| crystal | space group | method | birefringence | refractive index (RI) | experimental value |
|---|---|---|---|---|---|
| Na3PO4 (trisodium phosphate) | No. 31 | r2SCAN, of the electrons alone, at long wavelengths | 0.004 | 1.473 | Na3PO4 (P-421c): refractive index 1.508 (at 589 nm, greatest principal value) |
| PrWN3 | No. 33 | r2SCANh, of the electrons alone, at long wavelengths | 0.341 | 3.232 | - |
| BaTiO3 | Amm2 | r2SCANh, of the electrons alone, at long wavelengths | 0.128 | 2.227 | size of the birefringence 0.115 (orthorhombic, single crystal, 273 K, n_a - n_b, orthorhombic axes, a polar), refractive index 2.395 (orthorhombic, at 589 nm, least principal value) |
| CaTi2O5 | No. 63 | r2SCAN, of the electrons alone, at long wavelengths | 0.087 | 2.264 | - |
| Li2Si2O5 | P21/c | r2SCAN, of the electrons alone, at long wavelengths | 0.022 | 1.578 | Li2Si2O5 (phase not stated): refractive index 1.55 (approximate) |
| ZrMo4O14 | P-1 | r2SCAN, of the electrons alone, at long wavelengths | 0.213 | 2.292 | - |
| Al2TiO5 | Pnma | r2SCAN, of the electrons alone, at long wavelengths | 0.059 | 1.942 | Al2TiO5 (Cmcm): refractive index 2.025 (at 589 nm, least principal value) |
| LuCdF5 | C2/c | PBE0, of the electrons alone, at long wavelengths | 0.028 | 1.445 | - |
| CaTa2O6 (calcium metatantalate) | No. 162 | r2SCANh, of the electrons alone, at long wavelengths | 0.307 | 1.949 | - |
| Ca3CdO4 | No. 166 | r2SCAN, of the electrons alone, at long wavelengths | 0.027 | 1.967 | - |
| MoO3 (molybdenum trioxide) | No. 159 | HSE06, of the electrons alone, at long wavelengths | 0.157 | 2.189 | MoO3 (Pnma): refractive index 2.3 |
| ordered Zr0.25Ti0.75O2 | No. 7 | HSE06, of the electrons alone, at long wavelengths | 0.092 | 2.270 | - |
| RbLuF4 | Cmcm | r2SCAN, of the electrons alone, at long wavelengths | 0.008 | 1.403 | - |
| InSi2P | No. 11 | r2SCAN, of the electrons alone, at long wavelengths | 0.197 | 3.349 | - |
| MgSn3Ge4Te8 | No. 160 | r2SCAN, of the electrons alone, at long wavelengths | 0.194 | 6.477 | - |
| Na6Cu3Ti2GeO12 | No. 7 | HSE06, on the structure from r2SCAN+U, of the electrons alone, at long wavelengths | 0.087 | 1.783 | - |
| In2AlSb3 | No. 119 | HSEsol, of the electrons alone, at long wavelengths | 0.009 | 3.473 | - |
| Li4Al2Ti5Nb4O25 | No. 1 | r2SCAN, of the electrons alone, at long wavelengths | 0.078 | 2.185 | - |
| Ta3SiO6 | R-3 | r2SCANh, of the electrons alone, at long wavelengths | 0.169 | 2.470 | - |
| BeGaAsTe | No. 31 | r2SCAN, of the electrons alone, at long wavelengths | 0.095 | 2.974 | - |
| La8Ga2Ti2O19 | No. 6 | HSE06, of the electrons alone, at long wavelengths | 0.023 | 1.941 | - |
| KCaBrCl4 | No. 62 | HSEsol, of the electrons alone, at long wavelengths | 0.451 | 1.639 | - |
| Na3CaFe2(PO4)3 | No. 15 | HSE06, on the structure from r2SCAN+U, of the electrons alone, at long wavelengths | 0.029 | 1.655 | - |
| V2W2O11 | C2/m | r2SCAN+U, of the electrons alone, at long wavelengths | 0.456 | 2.319 | - |
| Bi3S4Cl | No. 12 | r2SCAN, of the electrons alone, at long wavelengths | 0.793 | 2.721 | - |
| Ba3SiO5 (tribarium silicate) | No. 140 | r2SCAN, of the electrons alone, at long wavelengths | 0.011 | 1.885 | - |
| ordered Sc0.25Ga0.75N | No. 8 | r2SCAN, of the electrons alone, at long wavelengths | 0.032 | 2.404 | - |
| Mg5Sn3(CN2)2N6 | No. 166 | r2SCAN, of the electrons alone, at long wavelengths | 0.026 | 2.241 | - |
| Ag3AsS4 | Pmn21 | r2SCANh, of the electrons alone, at long wavelengths | 0.061 | 2.545 | - |
| Rb3As4OBr2Cl4F7 | No. 1 | HSE06, of the electrons alone, at long wavelengths | 0.259 | 1.539 | - |
| Al2V4O13 | No. 12 | r2SCAN+U, of the electrons alone, at long wavelengths | 0.255 | 2.332 | - |
| Li4Al3Ti3Nb5O25 | Cm | r2SCAN, of the electrons alone, at long wavelengths | 0.056 | 2.152 | - |